Calculated properties

4H-SiC(0001), with one H on each top Si atom, etch step (*C)3Si• + SF4(g) → (*C)3SiF + SF3(g) (the dangling bond taking F from SF4), 0.98 nm² cell by r2SCAN+rVV10 (remark: on the hexagonally stacked one of this polytype's two terraces) => Si-F distance at the transition state (a bond that the reaction forms) 2.33 Å, fluorine–sulfur separation in the transition state for the bond that breaks 1.84 Å, lower bound on the imaginary frequency of the transition state 383 1/cm
a-SiO$_2$ (4.1 F/nm²), etch step (*O)SiF3 + *Si-F → *O-*Si + SiF4(g), where the two that stay were already bonded before the step (SiF4 leaving, with a neighbour's F; once the site has reacted with 1 HF), at the Si that starts bonded to F at 1.56, F at 1.57, F at 1.57 and O at 1.61 Å, whose 1.61 Å bond breaks, 1.45 nm² cell by r2SCAN+rVV10 (remark: one patch of a glass that a learned potential made; one site of one small amorphous model; the saddle covers only part of the step; the saddle may be that of another motion; the surface is metastable, as it has a lower form) => Si-F distance at the transition state (a bond that the reaction forms) 1.61 Å, silicon–fluorine separation in the transition state for the bond that breaks 2.12 Å, silicon–oxygen separation in the transition state for the bond that breaks 3.56 Å